Calculated properties

We ran AMSET (on r2SCAN's bands) on LaIrO3 (Pnma) and found that its μ<sub>e</sub> in the photovoltaic cell is 4.2 cm²/Vs and its hole mobility (μ<sub>h</sub>) of the cell's absorber is 4.7 cm²/Vs.
We ran AMSET (on r2SCAN's bands) on As1 P1 Sn1 Zn1 (Cc, #9) (light: 520, lifetime: 1, gap: HSE06, bands: semilocal) and found that its μ<sub>e</sub> in the photovoltaic cell is 5313.5 cm²/Vs and its hole mobility (μ<sub>h</sub>) of the cell's absorber is 342.5 cm²/Vs.